## clean (100) surface of TiN, surface Ti atom (bonded to 5 N, and to Cl of the adsorbate; 0.1 Å below the adsorbate-free surface's top heavy atom; one of 4 alike) beside intact adsorbed HfCl4, coverage 0.86 per nm²
r²SCAN+rVV10 results
smallest bonded Ti–N distance: 2.04 angstrom
largest bonded Ti–N distance: 2.23 angstrom
r(Ti_surf–Cl_ads): 2.61 angstrom